Simulation summary

Compound, Space group, Case, Theory, ⁶⁹Ga quadrupole coupling constant [MHz], Voronoi atomic spin population ρ [electrons]
wurtzite GaN, P63mc, "Ir on Ga's site, charge +1, spin 1/2, about Cs symmetry, nucleus: Ga with 4 N at 1.94 to 1.99 Å, 3.25 Å from the atom with the most spin, mean of 2 alike", PBEsol on HSE06 geometries, 12.2, 0.011
beta-Ga2O3, C2/m, "Ca on Ga's site next to a vacancy of O, charge +3, spin 1, on the Ga site with 4 O at a mean 1.84 Å and the O site with 3 Ga at a mean 1.91 Å, about C1 symmetry, nucleus: Ga with 4 O at 1.81 to 1.91 Å, 1.91 Å from the atom with the most spin, mean of 2 alike", DD-PBE0 on HSE06 geometries, 32.3, -0.007